monoclinic Ni3Se4, sulfur replacing selenium (5-fold site), 6.25% S doping by DFT (PBEsol) => mean density of states in a window of roughly ±0.4 eV centred on EF 0.604 states/eV per atom
CuIn2Al3O8 in P1 by DFT (r2SCAN) (remark: doubtful) => mean density of states in a window of roughly ±0.4 eV centred on EF 0.096 states/eV per atom, electron spin polarization in an energy window around EF -28.14 %
TiAl3 in C2/m, Mn substituting for Ti, 1 in 6 by DFT (r2SCAN) => mean density of states in a window of roughly ±0.4 eV centred on EF 0.544 states/eV per atom, electron spin polarization in an energy window around EF -0.49 %, net spin magnetization integrated over the cell 2.168 μB, maximum local spin moment 3.355 μB
Nb2VCN2 in I4/mmm by optB86b-vdW => mean density of states in a window of roughly ±0.4 eV centred on EF 0.545 states/eV per atom
NbTiS4 in P-6m2 by GFN1-xTB (tight binding) (remark: doubtful: it relaxed to a cell whose proportions differ from the given one's by over 8%) => mean density of states in a window of roughly ±0.4 eV centred on EF 0.886 states/eV per atom
NbWSe3Te in P3m1, tantalum replacing niobium, site fraction 1/4 by DFT (PBEsol) (remark: doubtful: the average over energy may be far from the value at the Fermi level itself, and can even change the other way) => mean density of states in a window of roughly ±0.4 eV centred on EF 0.464 states/eV per atom
TaMoSe4 in P-3m1, chlorine replacing selenium (site 2 of 4), site fraction 1/24 by r2SCAN+D3(BJ) => mean density of states in a window of roughly ±0.4 eV centred on EF 0.299 states/eV per atom
TiMo2Si6 in C222 by DFT (PBE) => mean density of states in a window of roughly ±0.4 eV centred on EF 0.360 states/eV per atom
TaWSSe3 in Pm, arsenic replacing selenium (site 5 of 6), 16.7% As doping by DFT (PBEsol) => mean density of states in a window of roughly ±0.4 eV centred on EF 0.387 states/eV per atom
Mo6IrPt in Pm-3, nickel replacing platinum, site fraction 1/4 by DFT (PBE) (remark: doubtful: the average over energy may be far from the value at the Fermi level itself, and can even change the other way) => mean density of states in a window of roughly ±0.4 eV centred on EF 1.097 states/eV per atom
Ti2CN in P-3m1, neutral Ti vacancy (next to 3 C and 3 N), 48-atom cell by DFT (PBEsol) => mean density of states in a window of roughly ±0.4 eV centred on EF 0.296 states/eV per atom
Ti8Si7Ge in P2/m, neutral Ti vacancy (next to 8 Si and 4 Ti), 32-atom cell by DFT (PBE) => mean density of states in a window of roughly ±0.4 eV centred on EF 0.667 states/eV per atom
WTiC2 in P-6m2 by DFT-LDA => mean density of states in a window of roughly ±0.4 eV centred on EF 0.395 states/eV per atom
Ga3PAsSb in P3m1 by DFT-LDA => mean density of states in a window of roughly ±0.4 eV centred on EF 0.053 states/eV per atom
GeSi3C3Sn in P3m1, aluminum replacing germanium, site fraction 1/4 by DFT (r2SCAN) => mean density of states in a window of roughly ±0.4 eV centred on EF 0.136 states/eV per atom
cubic VC, sulfur replacing carbon, site fraction 1/16 by DFT (r2SCAN) => mean density of states in a window of roughly ±0.4 eV centred on EF 0.479 states/eV per atom
Li3In2 in R-3m by revPBE => mean density of states in a window of roughly ±0.4 eV centred on EF 0.212 states/eV per atom
Nb2WMoS8 in Pmm2 by GFN1-xTB (tight binding) => mean density of states in a window of roughly ±0.4 eV centred on EF 0.562 states/eV per atom
TiNbCo4 in F-43m, Mo substituting for Nb, 1 in 4 by DFT (PBEsol) => mean density of states in a window of roughly ±0.4 eV centred on EF 1.486 states/eV per atom, electron spin polarization in an energy window around EF -4.61 %, maximum local spin moment 0.212 μB
Ni4AlAs3 in P-6m2 by DFT (PBE) => mean density of states in a window of roughly ±0.4 eV centred on EF 0.530 states/eV per atom
RuCuAl4 in P4/mmm, neutral carbon at an interstitial site, 24-site supercell by DFT (PBEsol) => mean density of states in a window of roughly ±0.4 eV centred on EF 0.337 states/eV per atom
YTi2Ga4 in I4/mmm, neutral hydrogen at an interstitial site, 28-site supercell by AM05 => mean density of states in a window of roughly ±0.4 eV centred on EF 0.704 states/eV per atom
CoIrGa6 in Pmn21 by SCAN => mean density of states in a window of roughly ±0.4 eV centred on EF 0.301 states/eV per atom, formation energy referenced to the P42/mnm phases of IrGa3 and CoGa3 -8.175 meV/atom
GaAl in Pm by DFT (PBEsol) => mean density of states in a window of roughly ±0.4 eV centred on EF 0.377 states/eV per atom